{"formula": "Ca2AlTaO6", "sg": "Fm-3m", "experimental value": "Ca(Al0.5Ta0.5)O3 (alloy, perovskite, P21/c): static permittivity = 20 (ceramic, microwave frequency)", "xc": "r²SCAN+D3(BJ)", "static dielectric constant": 89.4}
{"formula": "Ca2SeTe", "sg": "R-3m", "xc": "B1WC", "theoretical band gap [eV]": 2.43}
{"formula": "Nb6VPt", "sg": "Pm-3", "xc": "DFT-HSE06", "density of states within about 0.2 eV of the Fermi level [states/eV per atom]": 0.936}
{"formula": "TiTaNb2", "sg": "Pmmm", "xc": "DFT-PBEsol", "volume [Å³ per atom]": 17.2}